{"formula": "monoclinic zirconia", "sg": "P21/c, #14", "case": "Tc substituting for Zr, charge 0, spin 3/2, about C1 symmetry", "xc": "PBEsol on HSE06 geometries", "total oxygen spin population [electrons]": 0.64, "total technetium spin population [electrons]": 2.26, "total zirconium spin population [electrons]": 0.10}